Calculated properties

1. Ag₃Zr₃S₈ (space group R-3m): DFT (r2SCAN) (remark: elastically unstable) ρ_calc 4.54 g/cc
2. Ba₄Ru₃NbO₁₂ (space group R-3m): DFT (r2SCAN) ρ_calc 6.87 g/cc
3. AgIr(SO4)2 (space group C2/m): DFT (r2SCAN) ρ_calc 5.42 g/cc
4. CaAg₂As₂ (space group I4/mmm): DFT (r2SCAN) ρ_calc 6.37 g/cc
5. Pt₅GeP (space group P4/mmm): DFT (r2SCAN) (remark: elastically unstable) ρ_calc 16.7 g/cc
6. CaLa7Mn8O24 (space group Pm-3m): r2SCAN+U ρ_calc 6.48 g/cc
7. BaHf₂F₁₁ (space group Ibam): DFT (r2SCAN) ρ_calc 4.71 g/cc
8. CuSbF5 (space group C2/c): r2SCAN+rVV10 ρ_calc 4.72 g/cc
9. Ba₅Mg₄Si₄ (space group I4/m): DFT (r2SCAN) (remark: elastically unstable) ρ_calc 3.79 g/cc
10. CaPdAu₂Ga₄ (space group R-3m): DFT (r2SCAN) (remark: elastically unstable) ρ_calc 8.75 g/cc
11. Ba₂La₂CoW₂O₁₂ (space group R-3m): r2SCAN+U ρ_calc 7.63 g/cc
12. AgVF6 (space group C2/m): DFT (r2SCAN) ρ_calc 3.93 g/cc
13. Ni₂Pt₉Au (space group P4/mmm): DFT (r2SCAN) ρ_calc 19.4 g/cc
14. CaWBO₅ (space group C2/c): r2SCAN+U ρ_calc 5.99 g/cc
15. NiSn₃F₉ (space group Cc): r2SCAN+U ρ_calc 4.58 g/cc
16. Co₂₁B₆Sb₂ (space group Fm-3m): DFT (r2SCAN) ρ_calc 8.87 g/cc